{"compound": "Ca4ZnO5 (calcium zinc oxide)", "space_group": "I4/mmm, no. 139", "system": "+0.8% uniaxial strain along [001]", "method": "rigid-ion Morse (force field)", "E_strain [meV/atom]": 0.617, "axial stress under uniaxial loading (tensile positive) [GPa]": 1.906}